DFT results

Mg3O4Zn [P-43m], N replacing O, 1 out of 16 / r2SCAN / total magnetization of the cell 0.999 μ_B / maximum local spin moment 0.526 μ_B
AlAs7Ga2In4 [Cm], neutral native Ga interstitial, 42-atom supercell, elemental reference states / mBEEF (remark: doubtful: it includes the strain energy of another functional's geometry) / defect formation enthalpy ΔHf 2.52 eV
AlHf2N MAX phase, (10-10) facet, slab thickness = 13.7 Å / HSEsol / calculated bandgap 0.00 eV
AlRu3Sc2 [Cmmm], (1 0 0) facet, slab thickness = 10.8 Å / WC (remark: doubtful: it includes the strain energy of another functional's geometry) / surface energy σ 2.21 J/m^2
PSb2Y3 [I4/mmm], (1 0 0) facet, slab thickness = 6.3 Å / PET-OMAD-S (machine-learned potential) / surface energy σ 1.22 J/m^2
BaCrS2 [P4/nmm], (0 0 1) facet, slab thickness = 9.0 Å / HSE06 (remark: doubtful: it includes the strain energy of another functional's geometry) / surface energy σ 0.38 J/m^2
Br5Fr4Rb [Immm], (1 0 0) facet, slab thickness = 10.2 Å / r2SCAN / E_vac − E_CBM 1.33 eV
Al7GaSb8 [P3m1], In replacing Al (site 3 of 7), 1 out of 21 / PBE0-1/3 / calculated largest spacing between adjacent energy levels near the Fermi level 2.357 eV / calculated E_LUMO − E_HOMO 2.357 eV
MgSbZr, thin (100)-oriented layer, about 11 Å thick, orientation given in the ordered crystal's axes, with indium in place of the outermost magnesium / r2SCAN / density of electronic states g(E) within roughly 0.2 eV on either side of the Fermi level 0.530 states/eV per atom
CoGe2Hf3 [Pnma] / r2SCAN / atomic volume 17.7 Å³/atom
MgS2SeZn2 [P3m1], Cl replacing S (site 4 of 4), 1 out of 16 / PBEsol+D3(BJ) (remark: doubtful) / total magnetization of the cell 0.149 μ_B / maximum local spin moment 0.007 μ_B
Ruddlesden-Popper strontium orthotitanate [I4/mmm], Cu replacing Ti, 1 out of 5 / PBEsol+DMFT / largest long-lived d-shell local moment in the paramagnetic state 0.454 μ_B / largest unscreened (instantaneous) d-shell local moment 0.967 μ_B
CoFe2Mn2 [Fmmm] / PBEsol / bulk modulus 232 GPa
La2O6W [P21/c] / HSE06 / calculated largest spacing between adjacent energy levels near the Fermi level 4.811 eV / calculated E_LUMO − E_HOMO 4.811 eV
CsYCdBr6 [P312], (11-20) surface, 3.6 Å film / PBEsol / surface energy σ 0.14 J/m^2
C3Ta2TiV [R3m], N replacing C (next to 3 Ta and 3 V), 1 out of 12 / PET-OMat-S (machine-learned potential) / ΔE_sub -1.04 eV
Co4Rh3 [Imm2] / HSE06 / density of electronic states g(E) within roughly 0.4 eV on either side of the Fermi level 0.455 states/eV per atom / spin polarisation of the electronic states near the Fermi level -49.37 % / maximum local spin moment 2.257 μ_B
Bi2Hg [P-3m1], (10-10) facet, slab thickness = 7.8 Å / rVV10 (remark: doubtful) / density of electronic states g(E) within roughly 0.2 eV on either side of the Fermi level 0.510 states/eV per atom
Ca2Pd3AgAs4 [P-4m2], neutral As-on-Ag antisite, 40-atom cell, from the pure elements / r2SCAN / defect formation enthalpy ΔHf 0.93 eV
BaMgO2 [P4/nmm], (1 0 0) facet, slab thickness = 5.9 Å / PBEsol+D3 / IP 3.99 eV
In2IrLa [Cmcm], (0 0 1) facet, slab thickness = 16.3 Å / HSE06 / workfunction 3.81 eV
AgAuPd2Sn4 [P-3m1], neutral C interstitial, 32-atom supercell / HSEsol / density of electronic states g(E) within roughly 0.4 eV on either side of the Fermi level 0.322 states/eV per atom
Ba2Br2CNP [Cm] / GLLB-SC / hole conductivity effective mass (directional harmonic mean) 2.221 m0
Bi2Cd [I4122] / HSE06 (remark: doubtful) / density of electronic states g(E) within roughly 0.4 eV on either side of the Fermi level 0.213 states/eV per atom